DFT results

With r2SCAN+rVV10, we obtain for a bilayer of TaNiTe$_2$ an interlayer normal stiffness of 61.9 GPa/nm, a shear stiffness of 16.8 GPa/nm and a vertical gap between the layers' outermost atomic centres of 2.70 Å. With r2SCAN+rVV10, we obtain for a bilayer of HfTeSe an interlayer normal stiffness of 53.6 GPa/nm, a shear stiffness of 17.0 GPa/nm and a vertical gap between the layers' outermost atomic centres of 3.24 Å. With r2SCAN+rVV10, we obtain for a bilayer of Co$_2$SbTe$_2$ an interlayer normal stiffness of 94.7 GPa/nm, a shear stiffness of 39.6 GPa/nm and a vertical gap between the layers' outermost atomic centres of 2.90 Å. With r2SCAN+rVV10, we obtain for a bilayer of LiAlP$_2$S$_6$ an interlayer normal stiffness of 44.8 GPa/nm, a shear stiffness of 13.9 GPa/nm and a vertical gap between the layers' outermost atomic centres of 2.93 Å. With r2SCAN+rVV10, we obtain for bilayer NaInI4O12 (remark: this method failed a lab check: normal stiffness) an interlayer normal stiffness of 97.2 GPa/nm. Calculations on a bilayer of VAgP$_2$S$_6$ with r2SCAN+rVV10 yield an interlayer normal stiffness of 48.9 GPa/nm, a shear stiffness of 11.6 GPa/nm and a vertical gap between the layers' outermost atomic centres of 2.82 Å. With r2SCAN+rVV10, we obtain for a bilayer of VPS$_4$ an interlayer normal stiffness of 45.0 GPa/nm, a shear stiffness of 17.2 GPa/nm and a vertical gap between the layers' outermost atomic centres of 2.46 Å. With r2SCAN+rVV10, we obtain for bilayer PtTe2 an interlayer normal stiffness of 91.4 GPa/nm, a shear stiffness of 64.1 GPa/nm and a vertical gap between the layers' outermost atomic centres of 2.61 Å. Calculations on a bilayer of TaPd$_2$Te$_3$ with r2SCAN+rVV10 yield an interlayer normal stiffness of 60.7 GPa/nm, a shear stiffness of 19.5 GPa/nm and a vertical gap between the layers' outermost atomic centres of 2.96 Å. Calculations on bilayer Mg2Al2Se5 with r2SCAN+rVV10 yield an interlayer normal stiffness of 36.8 GPa/nm, a shear stiffness of 9.60 GPa/nm and a vertical gap between the layers' outermost atomic centres of 3.35 Å. Calculations on a bilayer of TaOsTe$_4$ with r2SCAN+rVV10 yield an interlayer normal stiffness of 43.4 GPa/nm, a shear stiffness of 22.2 GPa/nm and a vertical gap between the layers' outermost atomic centres of 2.67 Å. Calculations on bilayer FeOCl with r2SCAN+rVV10 (remark: this method failed a lab check: normal stiffness) yield an interlayer normal stiffness of 41.4 GPa/nm. Calculations on a bilayer of CdCl$_2$ with r2SCAN+rVV10 (remark: this method failed a lab check: normal stiffness) yield an interlayer normal stiffness of 40.8 GPa/nm. Calculations on bilayer Sn2Bi2Se5 with r2SCAN+rVV10 yield an interlayer normal stiffness of 32.7 GPa/nm, a shear stiffness of 16.5 GPa/nm and a vertical gap between the layers' outermost atomic centres of 2.76 Å. With r2SCAN+rVV10, we obtain for a bilayer of Zr$_5$As$_2$Te$_4$ an interlayer normal stiffness of 44.0 GPa/nm, a shear stiffness of 16.8 GPa/nm and a vertical gap between the layers' outermost atomic centres of 3.26 Å. Calculations on a bilayer of SnBi$_2$Te$_4$ with r2SCAN+rVV10 yield an interlayer normal stiffness of 30.1 GPa/nm, a shear stiffness of 17.1 GPa/nm and a vertical gap between the layers' outermost atomic centres of 2.94 Å. Calculations on a bilayer of GaSiTe with r2SCAN+rVV10 yield an interlayer normal stiffness of 37.4 GPa/nm, a shear stiffness of 13.0 GPa/nm and a vertical gap between the layers' outermost atomic centres of 3.54 Å. With r2SCAN+rVV10, we obtain for a bilayer of ZrSe$_3$ an interlayer normal stiffness of 57.4 GPa/nm, a shear stiffness of 15.3 GPa/nm and a vertical gap between the layers' outermost atomic centres of 3.16 Å. Calculations on bilayer GeBi2Se4 with r2SCAN+rVV10 yield an interlayer normal stiffness of 36.9 GPa/nm, a shear stiffness of 9.79 GPa/nm and a vertical gap between the layers' outermost atomic centres of 2.83 Å. Calculations on bilayer WCu2Te4 with r2SCAN+rVV10 yield an interlayer normal stiffness of 56.1 GPa/nm, a shear stiffness of 23.1 GPa/nm and a vertical gap between the layers' outermost atomic centres of 2.78 Å. With r2SCAN+rVV10, we obtain for a bilayer of SbAsO$_4$ (remark: this method failed a lab check: normal stiffness) an interlayer normal stiffness of 102 GPa/nm. With r2SCAN+rVV10, we obtain for a bilayer of ZrTe$_2$ an interlayer normal stiffness of 57.5 GPa/nm, a shear stiffness of 21.6 GPa/nm and a vertical gap between the layers' outermost atomic centres of 3.21 Å. Calculations on a bilayer of Pb$_5$S$_2$I$_6$ with r2SCAN+rVV10 (remark: this method failed a lab check: normal stiffness) yield an interlayer normal stiffness of 55.2 GPa/nm. With r2SCAN+rVV10, we obtain for bilayer NbSe$_2$Br$_2$ (space group 12) an interlayer normal stiffness of 42.6 GPa/nm, a shear stiffness of 9.83 GPa/nm and a vertical gap between the layers' outermost atomic centres of 2.25 Å.